Formula	Symmetry	System	Method	Cr–O nearest-neighbour bond length for charge +2 [angstrom]	Δr(Cr) from the lattice site, q = +2 [angstrom]	Cr–O nearest-neighbour bond length for charge +1 [angstrom]	Δr(Cr) from the lattice site, q = +1 [angstrom]	Cr–O nearest-neighbour bond length for charge 0 [angstrom]	Δr(Cr) from the lattice site, q = 0 [angstrom]
hafnium zirconium oxide HfZrO4	Cmmm	chromium incorporated on the zirconium sublattice (Cr_Zr)	DFT-HSE06	1.68	0.27	1.67	0.22	1.92	0.02